formula & space group & theory & remark & result \\
\hline
tetragonal In₂SbTe & P4/mmm & r2SCAN+rVV10 & metallic, and in good metals electrons carry most of the heat & r²SCAN Wiedemann-Franz electronic thermal conductivity κel at 300 K 34 W/m-K; bulk-to-shear modulus ratio 1.89; vl 3.68 km/s; S-wave velocity VS 2.05 km/s; mean sound velocity vm 2.28 km/s; Debye temperature TD 222 K; theoretical minimum κL 0.46 W/m-K \\
cubic SrNi₄Sb₁₂ & Im3̄ & r2SCAN meta-GGA & - & DOS(EF) 0.66 per eV per atom \\
monoclinic ScInBr₄ & C2/m & r2SCAN + spin-orbit coupling & - & spin-orbit-induced spin splitting in the valence band 0.00 meV; spin-splitting coefficient αVB 0.00 eV Å; magnitude of the conduction-band spin splitting 0.00 meV; spin-splitting parameter α of the conduction band 0.00 eV Å \\
monoclinic Mg₂TiTaN₄ & P2/m & r2SCAN meta-GGA & - & Im ε_inter at ħω = 3 eV 10; Im ε_inter at ħω = 5 eV 4.2 \\